Calculated properties

1. MnSbO3 (Pnma): r²SCAN+U calculated density 6.11 g/cm^3, energy relative to competing phases 173 meV per atom